DFT results

compound	case	method	remark	result
a-InGaZnO₄ functionalized with OH at 6.9 groups/nm²	surface Ga atom (bonded to 3 O, and to N of the adsorbate; 1.3 Å below the adsorbate-free surface's top heavy atom) beside the adsorbed product of the step O-Sn(NMe2)3* + H2O → O-Sn(NMe2)2(OH)* + HNMe2 (earlier: Sn(NMe2)4 binds at O-H and loses NMe2 as HNMe2), at a coverage of 0.86/nm²	HSE06 ΔSCF on r2SCAN+rVV10 geometries	its lab check passed, but had no case like this; one small patch, and a learned potential made the glass; the surface is metastable, as it has a lower form; the product may have lower forms	Ga 2p3/2 binding energy shift relative to the substrate peak 0.31 eV
clean GaAs(110)	surface Ga atom (bonded to 3 As, and to F of the adsorbate; 0.2 Å below the adsorbate-free surface's top heavy atom) beside reacted F2 (split into F (on As) and F (on Ga)), at a coverage of 0.74/nm²	PBEsol ΔSCF on r2SCAN+rVV10 geometries	its lab check passed, but had no case like this; other products may be lower	Ga 2p3/2 binding energy shift relative to the substrate peak -0.05 eV
clean GaN(101̄0)	surface Ga atom (bonded to 3 N, and to Br of the adsorbate; 0.2 Å below the adsorbate-free surface's top heavy atom) beside intact adsorbed HBr, at a coverage of 1.01/nm²	r2SCAN ΔSCF on r2SCAN+rVV10 geometries	its lab check passed, but had no case like this; at best metastable, as a reacted form is lower	Ga 2p3/2 binding energy shift relative to the substrate peak 0.59 eV; initial-state component of the Ga 2p3/2 binding energy shift with respect to the substrate line 0.55 eV; final-state component of the Ga 2p3/2 CLS (referenced to the substrate line) 0.04 eV
ZnO(0001) (wurtzite, hydroxylated, 5.6 bridging OH/nm²)	Ga atom (in C4H10Ga; bonded to 2 C, and to 2 O of the surface) of reacted GaEt3 (split into C4H10Ga (on O) and C2H5 (on Zn)), at a coverage of 0.92/nm²	PBEsol ΔSCF on r2SCAN+rVV10 geometries	not checked against measurements; the slab has an unscreened polarization field; other products may be lower	ΔE_B(Ga 2p3/2) referenced to Ga bonded to 3 C in gas-phase Ga(C2H5)3 -2.92 eV
bare β-Ga₂O₃ (010) surface	surface Ga atom (bonded to 5 O, and to O of the adsorbate; 1.6 Å below the adsorbate-free surface's top heavy atom) beside intact adsorbed acetic acid, at a coverage of 0.73/nm²	PBEsol ΔSCF on r2SCAN+rVV10 geometries	its lab check passed, but had no case like this; the surface is metastable, as it has a lower form; at best metastable, as a reacted form is lower; a bond of the surface opens	Ga 2p3/2 binding energy shift relative to the substrate peak 0.03 eV
bare amorphous Al₂O₃ substrate	Ga atom (bonded to 2 C, and to O of the surface) of intact adsorbed GaMe3, at a coverage of 0.90/nm²	r2SCAN ΔSCF on r2SCAN+rVV10 geometries	not checked against measurements; one small patch, and a learned potential made the glass; partly dissociated, with a bond stretched by over 18%; at best metastable, as a reacted form is lower	Ga 2p3/2 binding energy shift relative to Ga bonded to 3 C in gas-phase trimethylgallium 0.12 eV; initial-state contribution to the Ga 2p3/2 core-level binding-energy shift relative to Ga bonded to 3 C in gaseous GaMe3 0.87 eV; final-state effect on the Ga 2p3/2 core-level binding-energy shift relative to Ga bonded to 3 C in gas-phase Ga(CH3)3 -0.75 eV
bare 4H-SiC(11-20)	Ga atom (in C2H6Ga; bonded to 2 C, and to C of the surface) of reacted GaMe3 (split into C2H6Ga (on C) and CH3 (on Si)), coverage 0.93 per nm²	PBEsol ΔSCF on r2SCAN+rVV10 geometries	not checked against measurements; other products may be lower	Ga 2p3/2 binding energy shift relative to Ga bonded to 3 C in gas-phase trimethylgallium -0.58 eV
Si0.5Ge0.5(100)-(2×1), with one H on each dimer atom	Ga atom (in C2H6Ga; bonded to 2 C, and to Si of the surface) of the adsorbed product of the step Si-H* + GaMe3 → Si-GaMe2* + CH4, coverage 0.82 per nm²	HSE06 ΔSCF on r2SCAN+rVV10 geometries	not checked against measurements; one random arrangement of the alloy; the product may have lower forms	Ga 2p3/2 binding energy shift relative to Ga bonded to 3 C in gas-phase trimethylgallium -1.40 eV